Simulation summary

Positive charge carriers (holes) in CdGeAsP (#24) was studied in r2SCAN with spin–orbit coupling (remark: The undoped crystal's own electrons and holes change the coefficient by 10 μV/K or more up to 10¹⁸ per cm³ at 900 K, and the second set's often at heavier doping and lower temperature too. Those values hang on the gap, and on giving electrons and holes the same relaxation time. r2SCAN usually makes a gap too narrow. HSE06 gives these bands a gap of 1.07 eV), where its Seebeck coefficient S at T = 600 K and doping concentration 1e+18 cm⁻³ equals 542 μV K⁻¹, its Seebeck coefficient S at T = 600 K and doping concentration 1e+19 cm⁻³ equals 352 μV K⁻¹, its Seebeck coefficient S at T = 600 K and doping concentration 1e+20 cm⁻³ equals 194 μV K⁻¹ and its Seebeck coefficient S at T = 600 K and doping concentration 1e+21 cm⁻³ equals 87 μV K⁻¹. As measured, AgI (zincblende, F-43m) has a Debye temperature of 134 K. Within r2SCAN+rVV10, silver iodide (#186) is found to have a max. phonon frequency of 135 cm-1, an arithmetic mean of the phonon frequencies of 76 cm-1, a Debye temperature from the mean phonon frequency of 145 K, a maximum phonon gap of 0 cm-1, a vibrational energy at 0 K of 14.1 meV/atom and a specific isochoric heat capacity c_v at T = 298 K of 0.210 J g⁻¹ K⁻¹. Within r2SCAN with spin–orbit coupling, ordered InTe0.5Se0.5 (#187) (remark: The undoped crystal's own electrons and holes change the coefficient by 10 μV/K or more up to 10¹⁸ per cm³ at 600 K and up to 10¹⁹ at 900 K, and the second set's often at heavier doping and lower temperature too. Those values, of which some even have their sign reversed, hang on the gap, and on giving electrons and holes the same relaxation time. r2SCAN usually makes a gap too narrow. HSE06 gives these bands a gap of 0.59 eV) is found to have an equilibrium electron-hole pair density of the undoped crystal at 300 K of 3.6e+15 per cm³, an equilibrium electron-hole pair density of the undoped crystal at 600 K of 3e+17 per cm³ and an equilibrium electron-hole pair density of the undoped crystal at 900 K of 1.9e+18 per cm³. Within r²SCAN, half-Heusler FeZrTe (remark: without LO-TO splitting) is found to have an ω_max(Γ) of 237 cm-1. When InSe (phase not stated) is measured, the formation enthalpy is -118 kJ/mol, or -0.6115 eV/atom (powder, 298.15 K, uncertainty 13 kJ/mol, auxiliary data not documented, oxygen combustion calorimetry). indium monoselenide (#139) was studied in r²SCAN, where its enthalpy of formation equals -0.61 eV atom⁻¹. YNiSi3 (#65) was studied in r²SCAN, where its average on-site force constant of Y equals 147 N/m, its average on-site force constant of Ni equals 197 N/m and its average on-site force constant of Si equals 162 N/m. tungsten trioxide (#185) was studied in r²SCAN, where its theoretical band gap of the nonpolar reference structure equals 1.53 eV. Within r2SCAN+rVV10 and r2SCAN, CaLa2Se4 (#122) is found to have a k²_max (thickness-shear mode) of 1.9 %, a highest transverse thin-film piezoelectric coefficient e_31,f of 0.42 C m⁻² and a largest piezoelectric energy harvesting (PEH) figure of merit of 0.92 GPa. Within r²SCAN, coesite (silica) (#15) is found to have a shortest Si–O bond length of 1.60 Å. Tl2CaO2 (R-3m) (at 300 K) was studied in r2SCAN+rVV10, where its phonon thermal conductivity in the a direction inside one 100 nm grain equals 4.7 W/(m K), its lattice contribution to the thermal conductivity along b within one grain of size 100 nm equals 4.7 W/(m K) and its intragrain lattice thermal conductivity along c for a grain size of 100 nm equals 0.63 W/(m K). Within r²SCAN, CaFe2O4-type BaLa2O4 (at 300 K) is found to have a median phonon mean free path for heat conduction of 12 nm, a median group speed of heat-conducting phonon modes of 2.2 km s⁻¹ and a median τ_ph (heat carriers) of 5.5 ps. Within r2SCAN with spin–orbit coupling, covellite copper(II) sulfide (remark: The undoped crystal's own electrons and holes change the coefficient by 10 μV/K or more up to 10²¹ per cm³ at 300 K, up to 10²¹ at 600 K and up to 10²¹ at 900 K, and the second set's often at heavier doping and lower temperature too. Those values hang on the overlap, and on giving electrons and holes the same relaxation time. r2SCAN can close a real gap. HSE06 gives these bands no gap) is found to have an intrinsic a-axis conductivity normalised by the relaxation time τ at 300 K of 330 ×10¹⁸ per Ω m s, an intrinsic a-axis conductivity normalised by the relaxation time τ at 600 K of 330 ×10¹⁸ per Ω m s, an intrinsic a-axis conductivity normalised by the relaxation time τ at 900 K of 330 ×10¹⁸ per Ω m s, an intrinsic σ/τ along c at 300 K of 40 ×10¹⁸ per Ω m s, an intrinsic σ/τ along c at 600 K of 40 ×10¹⁸ per Ω m s and an intrinsic σ/τ along c at 900 K of 41 ×10¹⁸ per Ω m s. Within r²SCAN, CaInAlS4 (#63) (at 600 K) is found to have a κ_L of 2.2 W/(m K), a lattice thermal conductivity κ_pure of isotopically pure material of 2.2 W/(m K), a lattice contribution to the thermal conductivity with 100 nm grains of 1.8 W/(m K), a thermal diffusivity of the lattice of 1.3 mm²/s, a heat capacity at constant volume (C_v) of 1.66 MJ/(m³ K) and a mode-heat-capacity-weighted average anharmonic linewidth as a percentage of frequency of 5.0. Zn2SnSe4 (#82) was studied in r2SCAN and r2SCAN+rVV10 (remark: signs depend on the cell's orientation), where its electronic contribution to the electro-optic coefficient r41 equals 3.89 pm/V, its electronic contribution to the electro-optic coefficient r63 equals 3.92 pm/V, its electronic contribution to the electro-optic coefficient r51 equals 0.66 pm/V and its electronic contribution to the electro-optic coefficient r13 equals 0.67 pm/V. Within r²SCAN, Mg6Sn2Si (#71) is found to have a Mg RMS displacement per axis at 298 K of 0.108 Å, a Sn RMS displacement per axis at 298 K of 0.090 Å and a Si RMS displacement per axis at 298 K of 0.090 Å. Within r2SCAN with spin–orbit coupling, DyMoB4 (#55) (remark: The undoped crystal's own electrons and holes change the coefficient by 10 μV/K or more up to 10¹⁸ per cm³ at 300 K, up to 10¹⁹ at 600 K and up to 10²⁰ at 900 K, and the second set's often at heavier doping and lower temperature too. Those values, of which some even have their sign reversed, hang on the gap, and on giving electrons and holes the same relaxation time. r2SCAN usually makes a gap too narrow. In the DFT code and without spin-orbit coupling, HSE06 gives these bands a gap of 0.49 eV) is found to have an intrinsic σ/τ along c at 300 K of 0.029 ×10¹⁸ per Ω m s, an intrinsic σ/τ along c at 600 K of 1.6 ×10¹⁸ per Ω m s and an intrinsic σ/τ along c at 900 K of 7.0 ×10¹⁸ per Ω m s. Positive charge carriers (holes) in brannerite-type zinc metavanadate was studied in HSE06 with spin–orbit coupling, where its Seebeck coefficient S at T = 600 K and doping concentration 1e+18 cm⁻³ equals 713 μV K⁻¹, its Seebeck coefficient S at T = 600 K and doping concentration 1e+19 cm⁻³ equals 515 μV K⁻¹, its Seebeck coefficient S at T = 600 K and doping concentration 1e+20 cm⁻³ equals 319 μV K⁻¹ and its Seebeck coefficient S at T = 600 K and doping concentration 1e+21 cm⁻³ equals 139 μV K⁻¹. Within r²SCAN, rock-salt YSe (Fm-3m) is found to have an Y RMS displacement per axis at 0 K of 0.044 Å and a Se RMS displacement per axis at 0 K of 0.041 Å. Within r²SCAN, silicon dicarbodiimide (#224) is found to have a B_0 of 112 GPa. ordered Ba0.5Sr1.5Sn (#26) (at 300 K) was studied in r²SCAN, where its median phonon mean free path for heat conduction equals 13 nm, its median group speed of heat-conducting phonon modes equals 1.6 km s⁻¹ and its median τ_ph (heat carriers) equals 7.7 ps. Within r²SCAN, BaZr2O5 (C2/m) is found to have an average vibrational frequency of the barium atoms of 89 cm-1, an average vibrational frequency of the zirconium atoms of 232 cm-1 and an average vibrational frequency of the oxygen atoms of 393 cm-1. Electrons in AlN (Fm-3m) was studied in r2SCAN with spin–orbit coupling, where its Seebeck coefficient S at T = 300 K and doping concentration 1e+18 cm⁻³ equals -474 μV K⁻¹, its Seebeck coefficient S at T = 300 K and doping concentration 1e+19 cm⁻³ equals -280 μV K⁻¹, its Seebeck coefficient S at T = 300 K and doping concentration 1e+20 cm⁻³ equals -112 μV K⁻¹ and its Seebeck coefficient S at T = 300 K and doping concentration 1e+21 cm⁻³ equals -34 μV K⁻¹. Within r2SCAN+rVV10, Pb2PdCl6 (P21/c) is found to have a Pb RMS displacement per axis at 0 K of 0.042 Å, a Pd RMS displacement per axis at 0 K of 0.042 Å and a Cl RMS displacement per axis at 0 K of 0.063 Å. Within HSE06, Ba2AlSbO6 (#225) is found to have an ε_∞ of 3.95, a refr. index of 1.99, a birefringence of 0.000, a normal-incidence reflectivity from ε_∞ of 0.109 and an electronic contribution to the polarizability of 15.0 Å³ per formula unit.